Simulation summary

crystal; space group; method; result
HfMn9Ti2; C2/m; r²SCAN; "avg. Bader charge (Hf) 1.43 e; avg. Bader charge (Ti) 1.22 e; avg. Bader charge (Mn) -0.43 e"
Al2InPt9; P4/mmm; r²SCAN; "d_NN(Pt–Al) 2.71 Å; Pt–Pt nearest-neighbor distance 2.74 Å; d_NN(Pt–In) 2.78 Å"